When orthorhombic CsKAs$_{2}$P [Fmmm] is calculated with r²SCAN+rVV10, the field gradient Vzz (P) is -7.24 ×10²¹ V/m² and the field gradient's asymmetry (P) is 0.90.

When monoclinic Ba$_{2}$SrNpO$_{6}$ [P2$_{1}$/c] is calculated with r²SCAN+U, the field gradient Vzz (Ba) is -7.92 ×10²¹ V/m², the field gradient's asymmetry (Ba) is 0.02, the quadrupole coupling size (Ba) is 45.2 MHz, the highest NQR line (Ba) is 22.6 MHz, the field gradient Vzz (Sr) is 1.58 ×10²¹ V/m² and the field gradient's asymmetry (Sr) is 0.29.

We ran r²SCAN+U on triclinic Mg(VO)$_{4}$(PO$_{4}$)$_{4}$ [P1] and found that its field gradient Vzz (Mg) is -2.53 ×10²¹ V/m², its field gradient's asymmetry (Mg) is 0.58, its quadrupole coupling size (Mg) is 12.2 MHz and its highest NQR line (Mg) is 3.45 MHz.

When tetragonal BeSiSb$_{2}$ [I$\bar{4}$2d] is calculated with r²SCAN+rVV10, the field gradient Vzz (Sb) is -29.1 ×10²¹ V/m², the field gradient's asymmetry (Sb) is 0.67, the quadrupole coupling size (Sb) is 381 MHz and the highest NQR line (Sb) is 107 MHz.

When cubic Sr$_{3}$CaNi [Pm$\bar{3}$m] is calculated with r2SCAN, the field gradient Vzz (Sr) is -4.95 ×10²¹ V/m², the field gradient's asymmetry (Sr) is 0.00, the quadrupole coupling size (Sr) is 36.5 MHz, the highest NQR line (Sr) is 6.08 MHz, the field gradient Vzz (Ca) is 0.00 ×10²¹ V/m² and the field gradient Vzz (Ni) is 0.00 ×10²¹ V/m².

We ran r2SCAN on tetragonal Y$_{2}$Hf$_{2}$O$_{5}$Se$_{2}$ [I4/mmm] and found that its field gradient Vzz (Se) is -0.10 ×10²¹ V/m² and its field gradient's asymmetry (Se) is 0.00.

When rhombohedral Cr$_{2}$W$_{3}$O$_{12}$ [R$\bar{3}$] is calculated with r²SCAN+U, the field gradient Vzz (W) is 6.98 ×10²¹ V/m² and the field gradient's asymmetry (W) is 0.79.

When monoclinic CsBePaSe$_{4}$ [P2$_{1}$/m] is calculated with r²SCAN+rVV10, the field gradient Vzz (Cs) is 5.47 ×10²¹ V/m², the field gradient's asymmetry (Cs) is 0.80, the quadrupole coupling size (Cs) is 0.454 MHz, the highest NQR line (Cs) is 0.091 MHz, the field gradient Vzz (Be) is 0.127 ×10²¹ V/m² and the field gradient's asymmetry (Be) is 0.76.

When tetragonal La$_{2}$Cu$_{3}$GaAl$_{4}$ [P$\bar{4}$m2] is calculated with r2SCAN, the field gradient Vzz (La) is 6.76 ×10²¹ V/m², the field gradient's asymmetry (La) is 0.66, the quadrupole coupling size (La) is 33.7 MHz, the highest NQR line (La) is 6.88 MHz, the field gradient Vzz (Ga) is -6.28 ×10²¹ V/m² and the field gradient's asymmetry (Ga) is 0.00.

We ran r²SCAN+U on triclinic CsWH$_{2}$F$_{8}$ [P$\bar{1}$] and found that its field gradient Vzz (Cs) is 7.87 ×10²¹ V/m², its field gradient's asymmetry (Cs) is 0.97, its quadrupole coupling size (Cs) is 0.653 MHz, its highest NQR line (Cs) is 0.126 MHz, its field gradient Vzz (W) is -18.4 ×10²¹ V/m² and its field gradient's asymmetry (W) is 0.54.

We ran r2SCAN on monoclinic CaPr$_{2}$B$_{10}$O$_{19}$ [C2] and found that its field gradient Vzz (Ca) is -3.16 ×10²¹ V/m², its field gradient's asymmetry (Ca) is 0.44, its quadrupole coupling size (Ca) is 3.12 MHz and its highest NQR line (Ca) is 0.654 MHz.

We ran r2SCAN on tetragonal LaMnAlGe$_{2}$ [I$\bar{4}$m2] and found that its field gradient Vzz (Ge) is 10.0 ×10²¹ V/m², its field gradient's asymmetry (Ge) is 0.87, its quadrupole coupling size (Ge) is 47.4 MHz and its highest NQR line (Ge) is 7.39 MHz.

When monoclinic Ba$_{3}$Bi [P2$_{1}$/m] is calculated with r²SCAN+rVV10, the field gradient Vzz (Bi) is -22.3 ×10²¹ V/m², the field gradient's asymmetry (Bi) is 0.70, the quadrupole coupling size (Bi) is 228 MHz and the highest NQR line (Bi) is 36.4 MHz.

We ran r²SCAN+rVV10 on C12H9ClN4O3 [Cc] and found that its field gradient Vzz (Cl) is 35.0 ×10²¹ V/m², its field gradient's asymmetry (Cl) is 0.16, its quadrupole coupling size (Cl) is 69.2 MHz and its highest NQR line (Cl) is 34.7 MHz.

When cubic GeV$_{4}$Te$_{8}$ [F$\bar{4}$3m] is calculated with r²SCAN+rVV10, the field gradient Vzz (Ge) is 0.00 ×10²¹ V/m², the field gradient Vzz (V) is 0.87 ×10²¹ V/m², the field gradient's asymmetry (V) is 0.00, the quadrupole coupling size (V) is 1.09 MHz and the highest NQR line (V) is 0.233 MHz.

We ran r2SCAN on cubic NbFe$_{4}$Pt [F$\bar{4}$3m] and found that its field gradient Vzz (Nb) is 0.00 ×10²¹ V/m², its field gradient Vzz (Fe) is -5.63 ×10²¹ V/m², its field gradient's asymmetry (Fe) is 0.00 and its field gradient Vzz (Pt) is 0.00 ×10²¹ V/m².